crystal  space group  case  functional  remark  result
Ti3RuCu2  P4/mmm  -  HSE12  -  density of states within about 0.4 eV of the Fermi level 0.424 states/eV per atom; spin polarisation near the Fermi level -21.11 %; largest spin moment on one atom 1.113 μB
monoclinic CuIrSrO₅(010) surface  C2/c  9.4 Å film  DFT (PBEsol)  -  density of states within about 0.2 eV of the Fermi level 0.659 states/eV per atom; largest spin moment on one atom 0.000 μB
monoclinic indium orthotantalate  C2/m  Hf on the Ta site, 1 in 6  hybrid DFT (HSE06)  -  lattice constant a 13.26 Å; lattice constant b 3.895 Å; lattice constant c 6.990 Å; mean distance from the doped site to its 6 nearest neighbours 2.076 Å; change in volume per atom 1.259 %
tetragonal Al₅RhY  P4/mmm  Cd on the Al site (12-fold site), 5% Cd  hybrid DFT (HSE06)  -  density of states within about 0.4 eV of the Fermi level 0.217 states/eV per atom
YFe4Si2  P42/mnm  (100) surface, 3.5 Å film  MS-B86bl  doubtful: it includes the strain energy of another functional's geometry  surface energy 2.09 J/m2
tetragonal Au₃TiMg₂(101) surface  P4/mmm  12.0 Å film  DFT (r2SCAN)  -  net magnetic moment 0.20 μB/atom
Hf2Ga2Al  Fdd2  (100) surface, 11.6 Å film  r2SCAN+SOC  doubtful: it includes the strain energy of another functional's geometry  surface energy 1.78 J/m2
tetragonal ZnWNb₁₄  P4/mmm  -  hybrid DFT (HSE06)  -  density of states within about 0.4 eV of the Fermi level 0.861 states/eV per atom
monoclinic MgAu₂SiS₃Se  Cm  -  DFT (LDA)  -  theoretical band gap 0.82 eV
rhombohedral WNb₃C₄  R3̄m  Ta on the W site, 1 in 4  PET-OMAD-S (machine-learned potential)  -  substitution energy -1.76 eV
Ca2ScBiO6  P21/c  Sb substituting for Bi, 1 in 4  DFT (LDA)  doubtful: it includes the strain energy of another functional's geometry  substitution energy -2.46 eV
HfMoN  P4/nmm  Se substituting for N, 1 in 8  BEEF-vdW  -  density of states within about 0.4 eV of the Fermi level 0.397 states/eV per atom